1. non-crystalline InGaZnO₄, reaction In-O + H2 → In-H + H-O of one molecule with one In-O bond, mean over 3 typical bonds: r2SCAN on r2SCAN+rVV10 geometries (remark: barely checked against measurements; a learned potential made the glass; probably about 0.2 eV too low, to judge by coupled cluster on molecules; the search is unsure in glasses with a metal; reducing the cations instead may be far more favourable) saddle-point energy (isolated molecule + pristine glass taken as zero) 1.75 eV
2. a-SiOCN containing 11 at.% H (Si₄₀O₄₀N₁₈C₁₀H₁₄ cell), reaction Si-C + HBr → Si-Br + H-C of one molecule with one Si-C bond, at one 2.03 Å bond picked for a low transition state, with the attacked Si bonded to 1 O, 1 N and 2 C, and the leaving C to 4 Si at angles of 99°, 115° and 116° to the bond: r2SCAN+rVV10 (remark: barely checked against measurements; the glass is a bond-switching model; probably about 0.2 eV too low, to judge by coupled cluster on molecules; the highest of 2 saddles) saddle-point energy (isolated molecule + pristine glass taken as zero) 0.74 eV, energy barrier relative to the most stable pre-reaction complex at the bond 1.28 eV
3. non-crystalline GeSe, reaction Ge-Ge + CH3OH → Ge-OCH3 + H-Ge of one molecule with one Ge-Ge bond, at one 2.72 Å bond picked as typical, with the attacked Ge bonded to 2 Se and 1 Ge, and the leaving Ge to 2 Se and 2 Ge at angles of 114°, 115° and 127° to the bond: rev-vdW-DF2 on r2SCAN+rVV10 geometries (remark: barely checked against measurements; a learned potential made the glass; probably about 0.2 eV too low, to judge by coupled cluster on molecules; includes a lasting rearrangement of the glass) saddle-point energy (isolated molecule + pristine glass taken as zero) 1.96 eV
4. H-covered Ge(110) with one adatom bound to each topmost Ge, etch step (*Ge)(*GeH)2GeH + Br(g) → (*Ge)(*GeH)2Ge• + HBr(g) (Br• taking H), 1.36 nm² cell: rev-vdW-DF2//r2SCAN+rVV10 (remark: r2SCAN+rVV10 missed its lab check on barriers; a barrierless path may exist; a higher saddle may lie on the way; a lower path may exist; other bonds change too; semilocal DFT tends to lower or remove radicals' barriers; the etchant has already bound at the start; the saddle covers only a later part of the step; the saddle may be that of another motion; without the halogen atom's spin-orbit coupling) transition-state energy relative to the separated reactants -0.97 eV
5. organosilicate glass (SiCOH) with CH2 as a quarter of its bridges (modelled as Si32C16O48H32), reaction Si-C + HBr → Si-Br + H-C of one molecule with one Si-C bond, mean over 3 typical bonds: r2SCAN on r2SCAN+rVV10 geometries (remark: barely checked against measurements; the glass is a bond-switching model; probably about 0.2 eV too low, to judge by coupled cluster on molecules) saddle-point energy (isolated molecule + pristine glass taken as zero) 1.80 eV, energy barrier relative to the most stable pre-reaction complex at the bond 1.80 eV
6. amorphous Hf2Si2O5N2, reaction Si-N + H2 → Si-H + H-N of one molecule with one Si-N bond, at one 1.68 Å bond picked as typical, with the attacked Si bonded to 2 O and 2 N, and the leaving N to 2 Si and 1 Hf at angles of 126° and 134° to the bond: rev-vdW-DF2 on r2SCAN+rVV10 geometries (remark: barely checked against measurements; a learned potential made the glass; probably about 0.2 eV too low, to judge by coupled cluster on molecules; the search is unsure in glasses with a metal; the attacked bond doesn't fully break; a higher saddle may lie on the way) saddle-point energy (isolated molecule + pristine glass taken as zero) 2.59 eV, energy barrier relative to the most stable pre-reaction complex at the bond 1.68 eV
7. Si₃₂P₄O₇₄ model of phosphosilicate glass with one phosphorus atom per eight silicon atoms, reaction P=O + HCl → P(Cl)-OH of one molecule with one P=O bond, at one 1.45 Å bond picked for a low transition state, with the attacked P bonded to 4 O, and the double bond's O to 1 P: r2SCAN on r2SCAN+rVV10 geometries (remark: barely checked against measurements; the glass is a bond-switching model; probably about 0.2 eV too low, to judge by coupled cluster on molecules; the highest of 2 saddles) saddle-point energy (isolated molecule + pristine glass taken as zero) 1.04 eV, energy barrier relative to the most stable pre-reaction complex at the bond 1.13 eV
8. amorphous hydrogenated silicon-rich nitride (SiN:H) with 13 atomic percent hydrogen (simulation cell Si₅₂N₅₆H₁₆), reaction Si-Si + H2 → Si-H + H-Si of one molecule with one Si-Si bond, at one 2.37 Å bond picked for a low product, with the attacked Si bonded to 3 N and 1 Si, and the leaving Si to 3 N and 1 Si at angles of 98°, 98° and 117° to the bond: rev-vdW-DF2 on r2SCAN+rVV10 geometries (remark: barely checked against measurements; the glass is a bond-switching model; probably about 0.2 eV too low, to judge by coupled cluster on molecules; the highest of 2 saddles) saddle-point energy (isolated molecule + pristine glass taken as zero) 3.00 eV, energy barrier relative to the most stable pre-reaction complex at the bond 3.07 eV
9. FSG dielectric (SiOF) with [F] = 7 at.% (Si₃₆F₈O₆₈), reaction Si-F + H2S → Si-SH + HF of one molecule with one Si-F bond, at one 1.58 Å bond picked for a low transition state and for a low product, with the attacked Si bonded to 1 F and 3 O, and the leaving F to 1 Si: r2SCAN on r2SCAN+rVV10 geometries (remark: barely checked against measurements; the glass is a bond-switching model; probably about 0.2 eV too low, to judge by coupled cluster on molecules) saddle-point energy (isolated molecule + pristine glass taken as zero) 1.75 eV, energy barrier relative to the most stable pre-reaction complex at the bond 1.90 eV
10. hydrogenated amorphous silicon carbonitride (SiCN:H) with 21% H (modelled as Si46N32C26H28), reaction Si-H + H2 → Si-H + H2 of one molecule with one Si-H bond, at one 1.46 Å bond picked for a low product, with the attacked Si bonded to 1 H, 2 N and 1 C, and the leaving H to 1 Si: r2SCAN on r2SCAN+rVV10 geometries (remark: barely checked against measurements; the glass is a bond-switching model; other bonds change too; this glass's gap and easiest reactions may be those of defects; probably about 0.2 eV too low, to judge by coupled cluster on molecules) saddle-point energy (isolated molecule + pristine glass taken as zero) 2.44 eV, energy barrier relative to the most stable pre-reaction complex at the bond 2.49 eV
11. non-crystalline As₂Se₃, reaction As-Se + H2 → As-H + H-Se of one molecule with one As-Se bond, at one 2.42 Å bond picked as typical, with the attacked As bonded to 3 Se, and the leaving Se to 2 As at an angle of 91° to the bond: rev-vdW-DF2 on r2SCAN+rVV10 geometries (remark: barely checked against measurements; a learned potential made the glass; probably about 0.2 eV too low, to judge by coupled cluster on molecules; the attacked bond doesn't fully break) saddle-point energy (isolated molecule + pristine glass taken as zero) 1.59 eV, energy barrier relative to the most stable pre-reaction complex at the bond 1.49 eV
12. non-crystalline La₂Si₂O₇, reaction La-O + H2S → La-SH + H-O of one molecule with one La-O bond, at one 2.41 Å bond picked for a low transition state, with the attacked La bonded to 7 O, and the leaving O to 1 Si and 2 La at angles of 97° and 121° to the bond: r2SCAN on r2SCAN+rVV10 geometries (remark: barely checked against measurements; a learned potential made the glass; other bonds change too; probably about 0.2 eV too low, to judge by coupled cluster on molecules; the search is unsure in glasses with a metal; the attacked bond doesn't fully break) saddle-point energy (isolated molecule + pristine glass taken as zero) -0.04 eV